Simulation summary

SrCF [C2/m, no. 12], (010) slab, d_slab = 4.1 Å by DFT-PBEsol -> E_surf 0.58 J/m2